When a near-interface carbon interstitial in SiO2/4H-SiC(1-100) (located 1.2 Å inside the amorphous SiO2 layer from interface 2, coordinated by 1 C + 3 Si at charge +2 and by 4 Si at charge -2) is calculated with HISS (remark: one site in one model; includes a wider rearrangement of the stack; the defect moves or rebonds away from this site; not converged with the cell's size; the same calculation in HSE06 missed its lab check), the defect level (+1/0) above E_V of 4H-SiC is 1.71 eV and the defect level (0/-1) above E_V of 4H-SiC is 2.00 eV.